[SCAN+rVV10] AuAgPt2W2 (Imma) (remark: doubtful: it includes the strain energy of another functional's geometry): energy of mixing from WPtAg and WPtAu in the P4/nmm structure = -18.07 meV/atom
[PBEsol] GaZnTiZr (I-4m2), substitutional Nb on the Zr site, site fraction 1/8: substitution energy = 0.38 eV
[r2SCAN] TaCa3O6 (R-3), neutral Ta vacancy (site 2 of 2), 40 atoms per supercell: mean outward shift of the defect site's first shell of neighbours = -0.579 Å, largest shift of a host atom = 1.832 Å
[optB88-vdW] AlRuZr (Cmcm): density of states within about 0.2 eV of the Fermi level = 0.580 states/eV per atom
[HSE06] Ga2Ni4Y2Sr (110) (C2/m), 7.6 Å thin film: density of states within about 0.2 eV of the Fermi level = 0.573 states/eV per atom
[r2SCAN+D3(BJ)] InBiSb2Te6 (P1), neutral Te vacancy (site 6 of 6), 30 atoms per supercell: mean outward shift of the defect site's first shell of neighbours = -0.148 Å, largest shift of a host atom = 0.432 Å
[PBEsol] Co2Pt2Ni3 (R3m): lattice constant a = 2.601 Å, lattice constant c = 43.27 Å
[PBE0] Ca2HFBr2 (P-4m2): calculated band gap = 6.13 eV